crystal, space group, functional, result
Hf6Ni16Ge7, Fm-3m, DFT-r2SCAN, average net Bader charge per Hf atom 1.56 e; average net Bader charge per Ni atom -0.49 e; average net Bader charge per Ge atom -0.21 e
CsRbAs2S4, No. 5, r2SCAN+rVV10, average net Bader charge per Cs atom 0.82 e; average net Bader charge per Rb atom 0.84 e; average net Bader charge per As atom 0.83 e; average net Bader charge per S atom -0.83 e
intermetallic LiCrAl6, No. 123, DFT-r2SCAN, average net Bader charge per Li atom 0.85 e; average net Bader charge per Cr atom -0.10 e; average net Bader charge per Al atom -0.12 e
thallium silver tin bromide (TlAgSnBr6), No. 163, r2SCAN+rVV10, average net Bader charge per Tl atom 0.72 e; average net Bader charge per Ag atom 0.55 e; average net Bader charge per Sn atom 1.78 e; average net Bader charge per Br atom -0.51 e
titanium copper carbide (Ti3CuC), No. 63, DFT-r2SCAN, average net Bader charge per Ti atom 1.30 e; average net Bader charge per Cu atom -1.72 e; average net Bader charge per C atom -2.18 e
vanadium telluride (V9Te8), No. 1, DFT-r2SCAN, average net Bader charge per V atom 0.81 e; average net Bader charge per Te atom -0.91 e
magnesium zinc vanadium oxide (MgZn2V3O8), No. 12, r2SCAN+U, average net Bader charge per Mg atom 1.75 e; average net Bader charge per Zn atom 1.35 e; average net Bader charge per V atom 2.03 e; average net Bader charge per O atom -1.32 e
TiCo6Al, P4/mmm, DFT-r2SCAN, average net Bader charge per Ti atom 1.36 e; average net Bader charge per Co atom -0.55 e; average net Bader charge per Al atom 1.93 e
calcium palladium silver arsenide (Ca2Pd4AgAs3), No. 115, DFT-r2SCAN, average net Bader charge per Ca atom 1.46 e; average net Bader charge per Pd atom -0.43 e; average net Bader charge per Ag atom -0.04 e; average net Bader charge per As atom -0.39 e
HfZrIr2, Cmcm, DFT-r2SCAN, average net Bader charge per Hf atom 1.80 e; average net Bader charge per Zr atom 1.77 e; average net Bader charge per Ir atom -1.78 e
potassium lithium plutonium bromide (K2LiPuBr6), No. 14, r2SCAN+U, average net Bader charge per K atom 0.86 e; average net Bader charge per Li atom 0.92 e; average net Bader charge per Pu atom 1.94 e; average net Bader charge per Br atom -0.76 e
K2N2Se, No. 15, r2SCAN+rVV10, average net Bader charge per K atom 0.81 e; average net Bader charge per N atom -0.11 e; average net Bader charge per Se atom -1.39 e
Ge11Si18As3, P1, DFT-r2SCAN, average net Bader charge per Ge atom -0.17 e; average net Bader charge per Si atom 0.23 e; average net Bader charge per As atom -0.77 e
intermetallic LaSc4Al5, No. 123, DFT-r2SCAN, average net Bader charge per La atom 0.97 e; average net Bader charge per Sc atom 1.29 e; average net Bader charge per Al atom -1.23 e
sodium octafluoroprotactinate, No. 221, DFT-r2SCAN, average net Bader charge per Na atom 0.92 e; average net Bader charge per Pa atom 3.28 e; average net Bader charge per F atom -0.75 e
ScCoRuAl, F-43m, DFT-r2SCAN, average net Bader charge per Sc atom 1.49 e; average net Bader charge per Co atom -0.95 e; average net Bader charge per Ru atom -2.07 e; average net Bader charge per Al atom 1.53 e
C14H12Br4, No. 2, r2SCAN+rVV10, average net Bader charge per C atom -0.02 e; average net Bader charge per H atom 0.08 e; average net Bader charge per Br atom -0.19 e
sodium protactinium plutonium sulfide (Na2PaPuS4), No. 10, DFT-r2SCAN, average net Bader charge per Na atom 0.87 e; average net Bader charge per Pa atom 2.09 e; average net Bader charge per Pu atom 1.66 e; average net Bader charge per S atom -1.37 e
intermetallic Y2AgZn3Al4, No. 115, DFT-r2SCAN, average net Bader charge per Y atom 1.63 e; average net Bader charge per Ag atom -1.58 e; average net Bader charge per Zn atom -1.65 e; average net Bader charge per Al atom 0.82 e
K4UTa3O12, Im-3m, r2SCAN+U, average net Bader charge per K atom 0.84 e; average net Bader charge per U atom 2.87 e; average net Bader charge per Ta atom 3.03 e; average net Bader charge per O atom -1.28 e
intermetallic Mg2Ga8Al, No. 123, DFT-r2SCAN, average net Bader charge per Mg atom 1.58 e; average net Bader charge per Ga atom -0.53 e; average net Bader charge per Al atom 1.06 e
titanium iron germanide (Ti6FeGe2), No. 189, DFT-r2SCAN, average net Bader charge per Ti atom 1.01 e; average net Bader charge per Fe atom -2.33 e; average net Bader charge per Ge atom -1.85 e
intermetallic Ba3Pt4In7, No. 12, DFT-r2SCAN, average net Bader charge per Ba atom 1.23 e; average net Bader charge per Pt atom -1.33 e; average net Bader charge per In atom 0.23 e
chromium nickel boride (CrNiB), No. 12, DFT-r2SCAN, average net Bader charge per Cr atom 0.93 e; average net Bader charge per Ni atom -0.28 e; average net Bader charge per B atom -0.66 e